Computed values

| formula | symmetry | case | functional | result |
|---|---|---|---|---|
| GdOCl | P4/nmm | (100) surface, 9.7 Å film | HSE03 | electron affinity χ 1.4 eV |
| InAl$_4$P$_3$As$_2$ | Imm2, #44 | - | PET-MAD-S 1.6 (machine-learned potential) | cell volume per atom 22 Å³ per atom |